Computed values

PET-OMat-S (machine-learned potential) predicts that AlGa2PTe3 in Cm has a cell volume per atom of 28.6 Å³ per atom. GAM gives In2Ga2As3Sb in P3m1 (remark: without LO-TO splitting) a maximum zone-center phonon frequency (no LO-TO splitting) of 229 cm⁻¹.